DFT (r2SCAN) predicts that a (112̄0) slab of Sr-Zn compound SrZn₅ (space group P6/mmm) has a surface energy per unit area of 0.93 J/m².
Boltzmann equation in r2SCAN+rVV10 predicts that K2TeSe3 (space group P21/c) has a wave-like tunneling fraction of the lattice thermal conductivity at 300 K from the Boltzmann transport equation with r2SCAN of 24.99 %, a ratio of maximum to minimum directional lattice thermal conductivity at 300 K from the Boltzmann transport equation with the r2SCAN functional of 2.29, a minimum over directions of the lattice thermal conductivity κl at 300 K from r2SCAN Boltzmann transport of 0.36 W/m-K, an average frequency-normalised phonon linewidth at 300 K (Boltzmann transport, r2SCAN) of 4.54 % and an isotropic average of the lattice thermal conductivity tensor at 300 K (Boltzmann transport, r2SCAN meta-GGA) of 0.58 W/m-K.
r2SCAN+U predicts that Li₃Ni₅O₁₀ (lithium nickel oxide) (space group P1) has an average volume per atom of 9.2 Å^3/atom.
DFT (r2SCAN) predicts that Au₂BaSiSe₄ (space group I222) has a calculated energy band gap of 1.14 eV.
DFT (r2SCAN) predicts that Zr₃RhN (zirconium rhodium nitride) (space group Cmcm) has an incompressibility of 172 GPa.
r2SCAN+rVV10 gives Y₄HgTe₃ (yttrium mercury telluride) (space group R3̄m) a rigidity modulus of 29 GPa and a Young's modulus of 76 GPa.
hybrid DFT (HSE06) predicts that CdZnSn₂Sb₄ (cadmium zinc tin antimonide) (space group I4̄) has a calculated energy band gap of 0.36 eV.
DFT (r2SCAN) gives a (110) slab of Li-Ti-Pd compound LiTiPd₆ (space group Fm3̄m) a surface energy per unit area of 1.71 J/m².
DFT (r2SCAN) gives the (102) surface of LuPt2Si2 (space group I4/mmm) a surface energy per unit area of 1.31 J/m².
r2SCAN+rVV10 gives BaVTeO6 (space group P-31c) a formation energy from the elements of -2.30 eV/atom.
DFT (r2SCAN) predicts that Ca2Pt2Ag (space group Immm) has a rigidity modulus of 30 GPa and a Young's modulus of 81 GPa.
r2SCAN+U predicts that BaCu₃O₄ (barium copper oxide) (space group Pm3̄n) has a mass density of 6.45 g/cm^3 and a signed distance to the hull of all other phases (positive above) of 261 meV/atom.
DFT (PBEsol) gives ZrMnSi₂ (zirconium manganese silicide) (space group Immm) a largest site-resolved magnetic moment of 1.41 μ_B, a magnetic polarization J of 0.00 T, an absolute DOS spin polarization at EF of 0.00 % and an energy change from FM to the most stable non-FM ordering of -8 meV per magnetic atom.
DFT (r2SCAN) gives a (010) slab of CrB-type niobium monoboride a surface energy per unit area of 3.46 J/m².
phonons alone in r2SCAN, at 300 K gives Ti2Rh6H (space group Fm-3m) an electron MFP at 300 K (r²SCAN, incl. SOC correction if any) of 9.8 nm and an intrinsic (phonon-limited) resistivity ρ at 300 K of 10.31 uOhm cm.
optB86b-vdW predicts that SrMg₂N₂ (strontium magnesium nitride) (space group P3̄m1) has an average volume per atom of 14.4 Å^3/atom.